First-principles data

[rVV10] triclinic In2SiS2Se in P-1, two-dimensional (2D) nanosheet, 2-layer-thick film: electron affinity (EA) = 3.2 eV
[BEEF-vdW] Ca3In12Sn in P4/mmm, Pb substituting for In (site 3 of 5), 1 in 24 (remark: doubtful: it includes the strain energy of another functional's geometry): substitution energy E_sub = 0.0 eV
[mBEEF] cubic Cr2FeAl in F-43m (remark: doubtful): net magnetic moment μ = 0.2 Bohr magnetons per atom
[HSE06] trigonal Rb2LiRhH6 in P-3m1, (11-20) slab, 11.8 Å thick: z_max − z_min of the slab's atomic positions = 10.93 Å, shortest interatomic distance = 1.634 Å
[r2SCAN] monoclinic RhAsP in P21, (0 0 1) slab, 13.7 Å thick: γ_surf = 1.2 J m⁻²
[r2SCAN+D3(BJ)-ATM] orthorhombic ZrSb in Cmcm, neutral point defect V_Zr (10-fold site), supercell of 36 atoms: N(E) within ~0.4 eV of EF = 0.594 states/eV per atom
[BEEF-vdW] orthorhombic Au8Ag3In2 in Cmmm, neutral point defect Ag_In, 26-atom cell, μi = μi(pure element) (remark: doubtful: it includes the strain energy of another functional's geometry): ΔEf = 0.4 eV
[PBEsol] hexagonal TiCoSi in P-62m: N(E) within ~0.4 eV of EF = 0.713 states/eV per atom
[HSE06] Ca2Rh4NiB4 in Fmmm, Zr substituting for Ca, 1 in 8: substitution energy E_sub = 0.6 eV
[r2SCAN] Sc2Ni2In in P4/mbm, (100) surface, 10.6 Å film: workfunction = 3.3 eV
[HSE12s] monoclinic NaCoNi2O6 in C2/m, (1 0 0) slab, 9.3 Å thick: theoretical minimum vertical band gap = 1.883 eV
[PBEsol] monoclinic Pd3Au8 in C2/m: enthalpy of formation = -0.1 eV atom⁻¹
[LDA] cubic Cr23C6 in Fm-3m (remark: doubtful: it includes the strain energy of another functional's geometry): enthalpy of formation = -0.1 eV atom⁻¹ [expt.: formation enthalpy -341 kJ/mol (298.15 K, oxygen-saturated carbide, third-law CO equilibrium)]
[r2SCAN] orthorhombic Y3ZnN in Cmcm, (1 0 0) slab, 7.0 Å thick: N(E) within ~0.4 eV of EF = 0.592 states/eV per atom
[r2SCAN] Ba2PtSi in R3m, neutral Pt-on-Si antisite, 28-atom cell: mean radial shift ⟨Δr⟩ of the defect's first neighbours (negative if inward) = 0.250 Å, displacement d_max of the most displaced host atom = 0.250 Å
[r2SCAN] tetragonal Y3Cu2Ag in P4/mmm: c33 = 113.9 GPa, c44 = 34.69 GPa, Poisson's ratio from the Hill-averaged bulk and shear moduli = 0.308, polycrystalline longitudinal sound velocity = 4.280 km/s, shear sound speed (polycrystalline) = 2.252 km/s, Debye temperature from elastic wave velocities = 268.5 K